First-principles data

## Ca₃RhC₄ (001) surface [C2/m]
PET-MAD, on structures that it relaxed and DFT didn't results
remark: on (001), with the saddle 1.06 eV below the gas
activation energy for dissociative chemisorption of H₂O(g) (ML potential energies and geometries): 0.00 eV